| Formula | System | Theory | Density of states within about 0.4 eV of the Fermi energy [states/eV per atom] | Maximum zone-centre vibrational frequency of the computational cell [1/cm] | Highest spin moment of any atom [μB] | Energy difference ΔE with respect to the unstrained lattice [meV/atom] | τ [GPa] |
|---|---|---|---|---|---|---|---|
| L10 MnIr | under +3.6% shear between [110] and [001] | DFT-PBEsol | 0.979 | 296.1 | 2.007 | 12.25 | 8.598 |